Calculated properties

According to rev-vdW-DF2, Ti(N(CH3)2)2Cl adsorbed on Si/Ti-terminated Ti5Si3(0001) (remark: the program warned about an electronic state) has an internal Ti-Cl bond length of the adsorbate of 2.45 Å.